Relaxed structures from a DFT study of Ba on Zr's site in HfZrO4 (P-1)

They can include metastable forms and reference structures, such as a clean host or a free molecule. Learned potentials proposed many of the starting structures, and made any amorphous part.

A periodic cell (BaHf12O48Zr11, charge -2), relaxed in r2SCAN with forces of up to 0.18 eV/Å left:
72
Lattice="-6.0065 5.1987 -5.2178 -6.0416 -5.2094 -5.2139 -3.3502 0.0228 10.493" pbc="T T T"
Ba -10.153 0.042 -6.628
Hf -7.313 -2.457 -6.269
Hf -7.341 2.856 -6.28
O -9.087 2.066 -5.999
O -6.254 -3.966 -5.134
O -11.118 -1.489 -5.065
O -6.28 1.255 -5.113
O -11.505 1.379 -4.916
O -8.141 -1.749 -4.405
O -8.048 3.472 -4.316
Hf -9.864 -2.825 -4.078
Hf -9.806 2.427 -4.11
Zr -6.903 -0.252 -3.676
Zr -12.072 -0.218 -3.636
O -8.668 0.838 -3.451
O -5.498 3.65 -2.775
O -5.268 -1.351 -2.687
O -5.962 -3.751 -2.604
O -10.451 -1.36 -2.632
O -5.855 1.262 -2.457
O -10.942 1.354 -2.417
O -7.629 -0.894 -1.778
O -12.764 -0.847 -1.706
O -2.43 -0.737 -1.742
O -7.614 4.372 -1.706
Zr -14.508 0.239 -1.47
Zr -9.372 0.205 -1.503
Zr -4.243 0.217 -1.489
Hf -6.422 -2.416 -1.072
Hf -6.509 2.778 -1.042
O -8.199 -3.435 -0.808
O -8.191 1.728 -0.782
O -3.101 1.846 -0.835
O -10.035 -1.277 -0.08
O -4.886 -1.253 -0.076
O -5.378 1.225 0.136
O -10.474 1.299 0.121
O -7.206 -1.719 0.81
O -7.336 3.522 0.849
O -12.347 -1.79 0.891
Hf -8.907 -2.801 1.11
Hf -8.958 2.413 1.134
Zr -11.118 -0.208 1.5
Zr -6.045 -0.22 1.549
Zr -0.87 -0.211 1.553
O -12.816 0.863 1.558
O -7.806 -4.343 1.824
O -2.664 0.828 1.784
O -7.753 0.906 1.815
O -9.281 -1.355 2.47
O -4.447 -1.346 2.535
O -9.567 3.892 2.538
O -10.095 -3.812 2.751
O -10.055 1.417 2.752
O -4.947 1.377 2.759
O -11.39 -0.828 3.415
O -6.711 -0.805 3.503
Zr -8.523 0.203 3.718
Zr -3.342 0.236 3.732
Hf -5.585 -2.369 4.171
Hf -5.578 2.808 4.19
O -7.355 -3.359 4.368
O -7.311 1.761 4.424
O -4.02 -1.251 5.137
O -9.122 -1.281 5.205
O -9.086 3.953 5.154
O -4.479 1.297 5.362
O -6.305 -1.734 6.098
Hf -8.06 2.366 6.337
Hf -8.037 -2.822 6.364
Zr -5.14 -0.185 6.782
O -6.895 0.868 7.046

A periodic cell (BaHf12O48Zr11), relaxed in r2SCAN with forces of up to 0.55 eV/Å left:
72
Lattice="-6.0065 5.1987 -5.2178 -6.0416 -5.2094 -5.2139 -3.3502 0.0228 10.493" pbc="T T T"
O -9.148 2.154 -7.49
Ba -10.077 -0.046 -6.534
Hf -7.352 -2.505 -6.173
O -6.267 -3.979 -5.083
O -6.316 1.261 -5.128
O -11.161 -1.536 -5.037
O -11.404 1.365 -4.918
O -8.195 3.273 -4.574
O -8.168 -1.79 -4.339
Hf -4.703 -2.761 -4.018
Hf -9.95 2.45 -3.942
Zr -6.959 -0.232 -3.683
Zr -12.088 -0.248 -3.614
O -8.748 0.825 -3.501
O -5.51 3.702 -2.774
O -5.341 -1.297 -2.665
O -5.946 -3.814 -2.594
O -10.487 -1.364 -2.616
O -5.879 1.288 -2.472
O -10.975 1.356 -2.356
O -7.663 -0.911 -1.785
O -7.731 4.234 -1.85
O -12.82 -0.926 -1.734
O -2.431 -0.706 -1.701
Zr -9.387 0.179 -1.487
Zr -4.264 0.223 -1.471
Zr -14.498 0.256 -1.426
Hf -6.422 -2.432 -1.096
Hf -6.536 2.774 -1.059
O -8.148 -3.53 -0.785
O -8.189 1.69 -0.769
O -3.157 1.899 -0.831
O -10.021 -1.323 -0.087
O -4.825 -1.341 -0.096
O -5.395 1.175 0.136
O -10.453 1.246 0.174
O -7.178 -1.729 0.763
O -7.401 3.622 0.773
O -12.39 -1.63 0.957
Hf -8.865 -2.833 1.101
Hf -8.934 2.415 1.12
Hf -3.863 2.36 1.168
Zr -0.949 -0.279 1.507
Zr -10.922 -0.29 1.566
Zr -6.087 -0.221 1.554
O -2.717 0.75 1.749
O -7.735 -4.266 1.931
O -7.688 0.967 1.867
O -12.54 1.145 1.904
O -9.239 -1.297 2.368
O -9.582 3.908 2.533
O -4.503 -1.342 2.587
O -10.061 -3.775 2.795
O -9.952 1.414 2.75
O -4.949 1.366 2.803
O -6.779 -0.896 3.473
O -11.202 -0.742 3.562
Zr -8.518 0.186 3.775
Zr -3.364 0.215 3.751
Hf -10.633 2.896 4.071
Hf -5.594 2.807 4.222
Hf -5.628 -2.368 4.254
O -7.286 1.716 4.518
O -7.276 -3.52 4.617
O -9.149 3.929 5.129
O -4.053 -1.268 5.153
O -9.113 -1.322 5.252
O -4.464 1.306 5.395
O -6.381 -1.588 6.059
Hf -8.085 2.37 6.364
Zr -5.158 -0.139 6.795
O -6.88 0.943 7.113

A periodic cell (BaHf12O48Zr11, charge +2), relaxed in r2SCAN with forces of up to 0.41 eV/Å left:
72
Lattice="-6.0065 5.1987 -5.2178 -6.0416 -5.2094 -5.2139 -3.3502 0.0228 10.493" pbc="T T T"
Ba -9.592 -0.242 -6.52
Hf -7.351 2.876 -6.325
O -9.117 2.068 -6.049
Hf -7.29 -2.744 -5.942
O -11.575 1.253 -5.218
O -11.107 -1.468 -5.12
O -6.303 1.288 -5.137
O -6.165 -3.962 -4.815
O -8.236 -1.657 -4.481
O -8.079 3.516 -4.355
Hf -9.799 2.478 -4.208
Zr -12.12 -0.312 -3.686
Zr -6.91 -0.216 -3.713
Zr -6.883 4.854 -3.57
O -8.689 0.88 -3.539
O -5.411 -1.52 -2.708
O -10.498 -1.367 -2.672
O -11.028 1.407 -2.661
O -5.417 3.666 -2.695
O -5.867 1.228 -2.473
O -7.735 -0.85 -1.867
O -2.46 -0.732 -1.762
O -12.75 -0.854 -1.732
O -7.679 4.287 -1.729
Zr -9.432 0.267 -1.624
O -5.717 -4.029 -1.511
Zr -4.267 0.195 -1.504
Zr -14.438 0.197 -1.429
Hf -6.607 -2.244 -1.006
Hf -6.501 2.752 -1.037
O -8.277 -3.404 -0.754
O -8.216 1.692 -0.79
O -3.123 1.799 -0.799
O -4.996 -1.254 -0.081
O -10.074 -1.211 -0.145
O -10.565 1.362 -0.031
O -5.388 1.23 0.145
O -7.339 3.465 0.841
O -12.375 -1.719 0.889
O -7.325 -1.674 0.87
Hf -8.947 -2.879 1.118
Hf -9.002 2.429 1.085
Hf -3.886 2.366 1.169
Zr -11.201 -0.072 1.275
Zr -6.092 -0.162 1.568
O -12.919 0.88 1.644
O -7.825 -4.378 1.801
O -7.808 0.95 1.857
O -2.527 0.955 1.859
O -9.466 -1.168 2.381
O -4.461 -1.291 2.49
O -9.564 3.891 2.541
O -10.178 1.392 2.701
O -4.948 1.361 2.77
O -10.013 -3.789 2.879
O -10.762 -1.214 3.097
O -6.79 -0.794 3.473
Zr -3.344 0.232 3.731
Zr -8.509 0.32 3.762
Hf -5.575 -2.306 4.047
Hf -5.559 2.814 4.191
O -7.34 -3.344 4.349
O -7.308 1.789 4.453
O -4.012 -1.229 5.106
O -9.132 -1.284 5.177
O -9.115 3.957 5.173
O -4.511 1.328 5.41
O -6.235 -1.665 6.02
Hf -7.863 -2.691 6.306
Hf -8.051 2.388 6.353
Zr -5.116 -0.147 6.802
O -6.913 0.858 7.057

A periodic cell (BaHf12O48Zr11, charge +4), relaxed in r2SCAN with forces of up to 0.39 eV/Å left:
72
Lattice="-6.0065 5.1987 -5.2178 -6.0416 -5.2094 -5.2139 -3.3502 0.0228 10.493" pbc="T T T"
Ba -9.849 0.206 -6.589
O -6.192 -3.916 -5.172
O -11.046 -1.356 -5.165
O -6.275 1.258 -5.064
O -11.335 1.449 -4.909
O -8.281 -1.511 -4.805
O -8.15 3.427 -4.536
Hf -9.854 -2.782 -4.141
Hf -4.772 -2.666 -3.99
Hf -4.775 2.311 -4.006
Hf -9.896 2.552 -3.927
Zr -7.016 -0.251 -3.699
Zr -11.986 -0.166 -3.621
O -8.691 0.929 -3.483
O -10.452 -1.329 -2.666
O -5.395 -1.255 -2.652
O -5.435 3.797 -2.724
O -5.862 -3.768 -2.56
O -5.892 1.341 -2.444
O -10.898 1.409 -2.329
O -7.757 -1.033 -1.915
O -7.75 4.244 -1.891
O -3.15 -2.526 -1.84
O -2.709 -1.101 -1.81
O -12.784 -0.985 -1.721
Zr -9.318 0.235 -1.495
Zr -14.485 0.107 -1.437
Zr -4.385 0.271 -1.428
Hf -6.47 2.903 -1.06
Hf -6.442 -2.412 -1.031
O -2.965 1.561 -0.715
O -8.093 1.698 -0.715
O -8.059 -3.597 -0.6
O -13.01 1.38 -0.351
O -10.045 -1.274 -0.079
O -4.93 -1.227 -0.018
O -10.376 1.345 0.215
O -5.397 1.316 0.173
O -7.328 -1.578 0.759
O -7.34 3.727 0.773
O -12.894 0.831 1.034
Hf -8.825 2.484 1.097
Hf -8.856 -2.85 1.178
O -12.312 -1.802 1.157
Zr -10.886 -0.188 1.446
Zr -6.103 -0.178 1.563
Zr -0.883 -0.199 1.559
O -2.552 1.025 1.899
O -7.802 0.983 1.983
O -7.604 -4.106 2.148
O -12.073 -1.656 2.624
O -9.541 -1.399 2.604
O -4.503 -1.256 2.599
O -9.614 3.789 2.616
O -10.064 -3.994 2.764
O -4.938 1.378 2.758
O -10.252 1.132 2.964
O -6.831 -1 3.457
Zr -3.297 0.288 3.736
Zr -8.439 0.196 3.845
Hf -5.513 2.742 4.121
Hf -10.643 -2.569 4.175
Hf -10.542 2.79 4.234
Hf -5.502 -2.317 4.255
O -7.238 1.731 4.606
O -9.146 -1.33 5.228
O -4.023 -1.224 5.17
O -9.088 3.91 5.21
O -4.442 1.327 5.386
O -6.375 -1.662 6.055
Zr -5.168 -0.16 6.738
O -6.872 0.883 7.178

A periodic cell (BaHf12O48Zr11, charge -1, atomic moments summing to 0.9 μB), relaxed in r2SCAN with forces of up to 0.20 eV/Å left:
72
Lattice="-6.0065 5.1987 -5.2178 -6.0416 -5.2094 -5.2139 -3.3502 0.0228 10.493" pbc="T T T"
Ba -9.944 -0.043 -6.58
Hf -7.346 2.898 -6.274
Hf -7.348 -2.59 -6.117
O -9.097 2.103 -6.023
O -6.243 -3.988 -5.098
O -11.125 -1.48 -5.079
O -6.293 1.264 -5.104
O -11.467 1.349 -4.953
O -8.195 -1.723 -4.411
O -8.046 3.479 -4.305
Hf -9.809 2.439 -4.12
Zr -6.895 -0.254 -3.671
Zr -12.062 -0.206 -3.66
Zr -6.856 4.972 -3.614
O -8.667 0.839 -3.471
O -5.264 -1.357 -2.676
O -5.461 3.665 -2.73
O -5.899 -3.79 -2.569
O -10.472 -1.358 -2.65
O -5.866 1.261 -2.458
O -10.938 1.368 -2.432
O -7.628 -0.922 -1.799
O -12.759 -0.835 -1.704
O -2.418 -0.675 -1.716
O -7.638 4.348 -1.714
Zr -14.485 0.237 -1.467
Zr -9.352 0.212 -1.533
Zr -4.274 0.201 -1.483
Hf -6.404 -2.452 -1.072
Hf -6.508 2.784 -1.033
O -8.189 -3.468 -0.798
O -8.184 1.714 -0.769
O -3.156 1.878 -0.842
O -10.047 -1.277 -0.13
O -4.921 -1.258 -0.065
O -5.395 1.218 0.147
O -10.471 1.311 0.094
O -7.252 -1.711 0.816
O -12.334 -1.78 0.913
O -7.339 3.537 0.856
Hf -8.913 -2.848 1.063
Hf -8.963 2.442 1.136
Hf -3.875 2.376 1.16
Zr -11.109 -0.167 1.393
Zr -6.085 -0.216 1.559
O -12.801 0.851 1.583
O -7.798 -4.328 1.831
O -2.651 0.853 1.787
O -7.757 0.947 1.855
O -9.286 -1.195 2.325
O -4.473 -1.329 2.53
O -9.567 3.944 2.542
O -10.068 1.47 2.747
O -10.065 -3.728 2.76
O -4.961 1.373 2.767
O -11.063 -0.874 3.375
O -6.762 -0.81 3.505
Zr -3.353 0.22 3.719
Zr -8.55 0.259 3.76
Hf -5.597 -2.353 4.162
Hf -5.592 2.812 4.182
O -7.349 -3.364 4.393
O -7.322 1.77 4.449
O -4.03 -1.248 5.134
O -9.122 -1.308 5.22
O -9.077 3.959 5.176
O -4.485 1.292 5.356
O -6.29 -1.733 6.12
Hf -8.007 -2.823 6.394
Hf -8.065 2.378 6.357
Zr -5.155 -0.167 6.787
O -6.908 0.869 7.057

A periodic cell (BaHf12O48Zr11, charge +1, atomic moments summing to 0.9 μB), relaxed in r2SCAN with forces of up to 0.37 eV/Å left:
72
Lattice="-6.0065 5.1987 -5.2178 -6.0416 -5.2094 -5.2139 -3.3502 0.0228 10.493" pbc="T T T"
O -9.163 2.16 -7.49
Ba -9.901 -0.074 -6.456
Hf -7.362 -2.638 -6.064
O -11.155 -1.515 -5.067
O -6.328 1.261 -5.124
O -6.245 -4.008 -5.049
O -11.367 1.357 -4.943
O -8.199 3.297 -4.572
O -8.238 -1.715 -4.406
Hf -4.692 -2.765 -3.999
Hf -9.947 2.465 -3.94
Zr -6.946 -0.238 -3.673
Zr -6.932 4.907 -3.662
Zr -12.076 -0.241 -3.635
O -8.735 0.843 -3.5
O -5.342 -1.305 -2.656
O -5.456 3.724 -2.726
O -5.913 -3.837 -2.561
O -10.504 -1.368 -2.633
O -5.886 1.288 -2.475
O -10.972 1.363 -2.369
O -7.758 4.193 -1.865
O -7.677 -0.956 -1.815
O -12.829 -0.938 -1.761
O -2.444 -0.701 -1.706
Zr -9.364 0.188 -1.517
Zr -4.288 0.211 -1.467
Zr -14.472 0.246 -1.423
Hf -6.417 -2.46 -1.086
Hf -6.525 2.778 -1.053
O -3.174 1.862 -0.804
O -8.133 -3.575 -0.747
O -8.17 1.663 -0.743
O -10.026 -1.313 -0.119
O -4.867 -1.335 -0.077
O -5.412 1.184 0.148
O -10.457 1.287 0.141
O -7.251 -1.701 0.767
O -7.401 3.632 0.765
O -12.41 -1.598 0.911
Hf -8.879 -2.878 1.083
Hf -8.937 2.432 1.123
Hf -3.896 2.352 1.179
Zr -10.964 -0.235 1.432
Zr -6.116 -0.221 1.559
O -2.677 0.803 1.777
O -7.72 -4.253 1.937
O -7.701 0.993 1.904
O -12.549 1.13 1.939
O -9.266 -1.195 2.316
O -9.585 3.928 2.538
O -4.525 -1.326 2.584
O -10.026 -3.737 2.801
O -9.989 1.418 2.755
O -4.958 1.354 2.803
O -11.038 -0.913 3.404
O -6.829 -0.915 3.461
Zr -3.369 0.205 3.744
Zr -8.516 0.236 3.805
Hf -10.638 2.918 4.078
Hf -5.637 -2.358 4.241
Hf -5.598 2.81 4.202
O -7.285 1.716 4.537
O -7.26 -3.539 4.64
O -9.147 3.923 5.146
O -4.063 -1.26 5.152
O -9.135 -1.341 5.259
O -4.473 1.311 5.396
O -6.388 -1.583 6.055
Hf -8.089 2.385 6.38
Zr -5.178 -0.137 6.796
O -6.879 0.965 7.129

A periodic cell (BaHf12O48Zr11, charge +3, atomic moments summing to 0.9 μB), relaxed in r2SCAN with forces of up to 0.35 eV/Å left:
72
Lattice="-6.0065 5.1987 -5.2178 -6.0416 -5.2094 -5.2139 -3.3502 0.0228 10.493" pbc="T T T"
Ba -9.876 0.239 -6.587
Hf -7.331 -2.559 -6.311
O -11.045 -1.363 -5.165
O -6.179 -3.927 -5.149
O -6.252 1.278 -5.053
O -11.349 1.458 -4.895
O -8.272 -1.54 -4.717
O -8.154 3.421 -4.538
Hf -9.86 -2.794 -4.116
Hf -4.799 -2.662 -3.995
Hf -4.686 2.359 -4.044
Hf -9.899 2.548 -3.922
Zr -7.003 -0.219 -3.688
Zr -12.004 -0.183 -3.631
O -8.694 0.935 -3.478
O -10.465 -1.325 -2.654
O -5.388 -1.238 -2.653
O -5.424 3.812 -2.742
O -5.877 -3.749 -2.553
O -5.866 1.361 -2.444
O -10.909 1.397 -2.326
O -7.742 -1.003 -1.892
O -7.747 4.24 -1.898
O -3.142 -2.509 -1.841
O -2.703 -1.085 -1.807
O -12.838 -1.021 -1.804
Zr -9.335 0.228 -1.473
Zr -14.504 0.12 -1.438
Zr -4.381 0.289 -1.427
Hf -6.467 2.902 -1.073
Hf -6.444 -2.396 -1.028
O -2.961 1.531 -0.669
O -8.101 1.701 -0.731
O -8.049 -3.603 -0.609
O -12.998 1.344 -0.327
O -9.998 -1.303 -0.077
O -4.917 -1.22 -0.017
O -10.384 1.307 0.225
O -5.407 1.315 0.177
O -7.357 3.717 0.749
O -12.388 -1.681 0.775
O -7.305 -1.592 0.761
O -12.895 0.886 1.089
Hf -8.841 2.451 1.09
Hf -8.848 -2.854 1.172
Zr -10.934 -0.3 1.463
Zr -0.885 -0.204 1.545
Zr -6.095 -0.181 1.576
O -2.552 1.014 1.912
O -7.794 0.971 1.964
O -7.602 -4.103 2.152
O -9.478 -1.419 2.58
O -4.496 -1.271 2.608
O -9.623 3.776 2.603
O -10.07 -3.999 2.782
O -4.931 1.361 2.765
O -11.955 -1.55 2.872
O -10.261 1.109 2.972
O -6.83 -1.026 3.448
Zr -3.303 0.285 3.741
Zr -8.457 0.176 3.83
Hf -5.55 2.771 4.141
Hf -10.537 2.771 4.23
Hf -5.513 -2.338 4.266
O -7.241 1.655 4.561
O -9.17 -1.316 5.223
O -4.033 -1.242 5.168
O -9.101 3.916 5.189
O -4.435 1.315 5.393
O -6.4 -1.642 6.045
Zr -5.159 -0.167 6.738
O -6.827 0.933 7.192

A periodic cell (BaHf12O48Zr11), relaxed in r2SCAN with forces of up to 0.38 eV/Å left:
72
Lattice="-6.0065 5.1987 -5.2178 -6.0416 -5.2094 -5.2139 -3.3502 0.0228 10.493" pbc="T T T"
Ba -9.778 -0.132 -6.541
Hf -7.375 2.887 -6.254
Hf -7.366 -2.74 -6.008
O -9.13 2.085 -6.018
O -6.237 -4.048 -5.053
O -11.129 -1.477 -5.092
O -6.301 1.246 -5.088
O -11.463 1.31 -4.965
O -8.261 -1.677 -4.478
O -8.073 3.478 -4.3
Hf -9.833 2.424 -4.114
Zr -6.907 -0.273 -3.658
Zr -12.066 -0.221 -3.663
Zr -6.853 4.931 -3.561
O -8.668 0.836 -3.461
O -5.281 -1.373 -2.664
O -5.436 3.663 -2.68
O -10.487 -1.383 -2.645
O -5.896 -3.817 -2.537
O -5.886 1.247 -2.444
O -10.951 1.354 -2.439
O -7.657 -0.981 -1.818
O -12.751 -0.845 -1.686
O -2.438 -0.687 -1.699
O -7.677 4.3 -1.707
Zr -14.475 0.194 -1.451
Zr -9.349 0.196 -1.544
Zr -4.309 0.167 -1.471
Hf -6.422 -2.503 -1.057
Hf -6.516 2.767 -1.011
O -8.207 -3.516 -0.755
O -3.196 1.848 -0.83
O -8.184 1.667 -0.732
O -10.053 -1.281 -0.122
O -4.977 -1.285 -0.049
O -10.499 1.327 0.067
O -5.421 1.2 0.171
O -12.351 -1.777 0.918
O -7.334 -1.717 0.859
O -7.344 3.5 0.88
Hf -8.941 -2.902 1.075
Hf -8.98 2.428 1.149
Hf -3.918 2.355 1.176
Zr -11.179 -0.113 1.3
Zr -6.127 -0.238 1.566
O -12.858 0.822 1.596
O -7.815 -4.365 1.836
O -2.639 0.879 1.808
O -7.817 0.915 1.894
O -9.498 -1.182 2.427
O -4.513 -1.336 2.534
O -9.586 3.901 2.566
O -10.057 -3.757 2.795
O -4.989 1.347 2.779
O -10.15 1.406 2.767
O -10.798 -1.125 3.168
O -6.814 -0.836 3.514
Zr -3.382 0.194 3.725
Zr -8.53 0.289 3.809
Hf -5.623 -2.367 4.158
Hf -5.588 2.801 4.191
O -7.367 -3.387 4.409
O -7.327 1.768 4.471
O -4.051 -1.263 5.144
O -9.164 -1.349 5.234
O -9.09 3.925 5.202
O -4.51 1.276 5.371
O -6.306 -1.754 6.134
Hf -8.024 -2.822 6.419
Hf -8.075 2.377 6.386
Zr -5.177 -0.188 6.805
O -6.926 0.851 7.069

A periodic cell (BaHf24O96Zr23, charge -2), relaxed in r2SCAN:
144
Lattice="4.2063 -10.4216 -5.2528 -4.2767 -10.3946 5.2606 -6.9153 -0.0147 -10.4522" pbc="T T T"
Zr -3.602 -10.65 -14.18
O -2.654 -8.973 -13.11
O -4.295 -6.119 -12.254
O -4.342 -11.29 -12.232
Ba -0.821 -10.382 -11.906
Hf -3.104 -7.649 -11.551
Hf -3.233 -12.864 -11.53
O -4.929 -13.908 -11.254
O -4.871 -8.675 -11.27
O -6.737 -16.917 -10.551
O -6.748 -11.703 -10.555
O -6.713 -6.503 -10.559
O -6.679 -1.3 -10.593
O -1.798 -11.933 -10.341
O -2.163 -9.034 -10.183
O -3.922 -17.366 -9.651
O -3.927 -6.922 -9.65
O -4.069 -12.107 -9.643
Hf -5.654 -18.473 -9.375
Hf -5.611 -8.026 -9.372
Hf -0.458 -7.996 -9.384
Hf -5.613 -2.866 -9.377
Hf -5.675 -13.243 -9.34
Zr -7.847 -15.878 -8.905
Zr -2.738 -15.864 -8.94
Zr -7.849 -10.643 -8.914
Zr -2.745 -10.647 -8.912
Zr -7.832 -5.448 -8.912
Zr -2.7 -5.436 -8.947
O -4.472 -14.748 -8.665
O 0.666 -9.58 -8.73
O -4.444 -4.364 -8.66
O -4.481 -9.543 -8.642
O -1.099 -6.561 -7.956
O -6.438 -1.564 -8.025
O -6.222 -16.954 -7.927
O -6.29 -11.781 -7.925
O -1.099 -11.767 -7.91
O -6.249 -6.598 -7.938
O -6.781 -14.268 -7.697
O -1.611 -14.248 -7.742
O -6.779 -9.07 -7.716
O -1.592 -9.07 -7.677
O -6.757 -3.959 -7.681
O 1.715 -11.292 -7.06
O -3.369 -16.378 -6.976
O -8.565 -11.272 -6.969
O -3.432 -11.285 -7.004
O -8.548 -6.068 -6.993
O -3.397 -6.079 -7.008
Zr -0.026 -10.201 -6.756
Zr -5.168 -15.392 -6.731
Zr -5.169 -10.181 -6.74
Zr -5.154 -5.007 -6.726
Hf -2.26 -17.976 -6.298
Hf -7.406 -12.811 -6.279
Hf -2.233 -12.796 -6.314
Hf -7.394 -7.604 -6.303
Hf -2.227 -7.607 -6.314
O -3.972 -13.845 -6.054
O 1.166 -8.665 -6.073
O -9.164 -8.592 -6.116
O -3.99 -3.407 -6.064
O -4.007 -18.749 -5.997
O -9.129 -13.885 -6.033
O -3.94 -8.676 -6.036
O -5.856 -16.847 -5.299
O -5.828 -11.691 -5.342
O -0.655 -11.685 -5.334
O -5.793 -6.518 -5.334
O -0.652 -6.503 -5.345
O -6.299 -14.323 -5.095
O -1.158 -14.334 -5.126
O -6.243 -9.12 -5.142
O -1.138 -9.14 -5.098
O -6.28 -4.015 -5.099
O -1.105 -3.972 -5.102
O 2.106 -12.158 -4.459
O -8.146 -12.201 -4.359
O -2.94 -12.179 -4.423
O -2.97 -6.958 -4.409
O 2.152 -6.989 -4.427
O -3.01 -1.747 -4.435
O -2.945 -17.349 -4.303
Hf 0.407 -13.223 -4.153
Hf -4.686 -13.233 -4.139
Hf -4.703 -8.014 -4.134
Hf 0.426 -8.039 -4.144
Hf -4.73 -2.83 -4.106
Zr -6.912 -10.627 -3.752
Zr -1.798 -15.823 -3.693
Zr -1.804 -10.632 -3.692
O -8.613 -9.547 -3.704
Zr -1.784 -5.449 -3.697
O 1.536 -9.589 -3.464
O -3.546 -14.752 -3.418
O 1.555 -14.757 -3.449
O -3.518 -9.527 -3.435
O -3.513 -4.357 -3.442
O -5.074 -11.786 -2.794
O -0.235 -16.987 -2.72
O -0.224 -11.782 -2.721
O -0.207 -6.58 -2.726
O -5.322 -6.53 -2.727
O -0.779 -19.468 -2.533
O -5.861 -14.266 -2.477
O -0.733 -14.254 -2.488
O -0.722 -9.052 -2.484
O -5.824 -9 -2.523
O -0.692 -3.86 -2.492
O -7.165 -11.243 -1.829
O -2.505 -6.077 -1.772
O -2.515 -16.449 -1.735
O -2.498 -11.246 -1.749
Zr -4.263 -15.403 -1.498
Zr 0.823 -15.418 -1.515
Zr -4.308 -10.222 -1.538
Zr 0.86 -10.194 -1.509
Zr -4.244 -4.98 -1.515
Zr 0.889 -5.013 -1.525
Hf -1.381 -18.016 -1.085
Hf -1.377 -12.796 -1.075
Hf -1.369 -7.615 -1.071
Hf -1.33 -2.383 -1.089
Hf -6.448 -12.86 -1.037
O -3.105 -13.849 -0.798
O -3.093 -8.667 -0.808
O -3.052 -3.46 -0.813
O -4.906 -11.715 -0.062
O -4.87 -6.46 -0.081
O -0.314 -19.562 0.058
O -0.315 -14.356 0.126
O -5.412 -9.139 0.109
O -0.272 -9.135 0.125
O -0.257 -3.94 0.117
O -2.103 -6.977 0.842
O -2.104 -12.186 0.861
Hf -3.826 -13.23 1.128
Hf -3.835 -8.035 1.091
Zr -6.068 -10.633 1.527
O -2.678 -14.776 1.807
O -2.687 -9.573 1.776
O -4.478 -11.766 2.522
Zr -3.389 -10.175 3.724
